r²SCAN+rVV10 run on Si0.5Ge0.5(100)-(2×1), with one F on each dimer atom, etch step (*Ge)2(*SiF)GeF + H(g) → (*Ge)(*SiF)GeHF + *Ge• (H• breaking the Ge-Ge back bond), 1.22 nm² cell (remark: this method missed its lab check on barriers; no saddle was found; one random arrangement of the alloy; semilocal DFT tends to lower or remove radicals' barriers) finished: transition-state energy relative to the initial state of the path = 0.00 eV
transition-state theory on r²SCAN+rVV10 run on clean W(110) surface, reaction Hf(NMe2)4 → C8H23HfN4* + H* (by C-H scission; Hf(NMe2)4 = tetrakis(dimethylamido)hafnium) at a full inhibitor layer of butanoic acid (bound by nPrCOOH → C4H7O* + O* + ½ H2; 4.0 per nm²), 1.48 nm² periodic slab, gas held at 10 Pa (remark: not checked against measurements; an unconfirmed saddle; with estimated vibrations) finished: activation energy for reaction out of the adsorbed state from the Arrhenius equation at 250 °C = 0.67 eV, log10 of the prefactor of the reaction from the adsorbed state in s⁻¹ at 250 °C = 8.5, log10 of the rate constant from the adsorbed state in s⁻¹ at 250 °C = 2.1, log10 of the reaction probability at 250 °C = -8.7
r²SCAN+rVV10 run on P21/c ZrO₂ with 6.25% of the cations replaced by Ti, Zr₃₀Ti₂O₆₄ SQS supercell, one configuration, matched to the polar phase's (111) plane at +1% biaxial strain, own lowest-energy orientation (remark: not checked against measurements) finished: one third of the trace of the static dielectric tensor at fixed strain = 22.9, ε_⊥ at constant strain (long axis ≈55°, twofold axis ≈55° to the film normal, normal within the obtuse monoclinic angle) = 24.5, average ion-clamped dielectric constant ε_∞ = 5.18, smallest principal component of the clamped static dielectric tensor = 19.4, ε_2^S (static, ε_1^S ≤ ε_2^S ≤ ε_3^S, principal values) = 23.9, ε_max^S (static, largest principal value) = 25.3
PBEsol ΔSCF on r²SCAN+rVV10 geometries run on hydroxylated monoclinic HfO2(-111), with 2.3 terminal OH and 2.3 bridging OH per nm², C atom (in C5H13O2Si; bonded to 3 H and C) of the adsorbed product of the step O-H* + Si(nPr)(OMe)3 → O-Si(nPr)(OMe)2* + MeOH, coverage 0.76 per nm² (remark: not checked against measurements; the product may have lower forms) finished: core-level C 1s binding-energy shift (relative to C bonded to 3 H and C in gaseous Si(nPr)(OMe)3) = -0.53 eV